Simulation summary

With rev-vdW-DF2, we obtain for OOH adsorbed on Rh(111) with a precoverage of 9.9 CO nm⁻² (1.01 nm² cell) (remark: an adsorbed state may be short-lived) a net Bader charge on the adsorbate of -0.39 e, a work function change on adsorption of -0.36 eV and a highest harmonic wavenumber of the adsorbate of 3379 cm-1.